TASK gives a Si dangling bond (backed by three C) with added O near the interface of SiO2 on the polar faces of 4H-SiC (0.8 Å into the 4H-SiC from interface 1, the Si face, (0001), of 4H-SiC against SiO2) (remark: one site in one model; one charge is only metastable; a lower structure may be missing; the passivant also bonds to other atoms; the same calculation in HSE06 missed its lab check) a 0/-1 trap level above the valence band edge of 4H-SiC of -0.20 eV.